When CNTi4W2 (space group P-3m1, trigonal) is calculated with GGA-PBE, the formation energy is -0.6 eV/atom.